TiAl (titanium aluminide) (P4/mmm, tetragonal), L10 structure, in biaxial tension in (001), equal strains in the plane, free along its normal | r²SCAN (remark: run without spin, though a magnetic state lies lower at the highest stress) | Ti–Ti distance for the most elongated neighbor pair under 0% biaxial strain 2.811 Å | Ti–Ti distance for the most elongated neighbor pair under 0.8% biaxial strain 2.833 Å | Ti–Ti distance for the most elongated neighbor pair under 2% biaxial strain 2.867 Å | Ti–Ti distance for the most elongated neighbor pair under 4% biaxial strain 2.923 Å | Ti–Ti distance for the most elongated neighbor pair under 6% biaxial strain 2.980 Å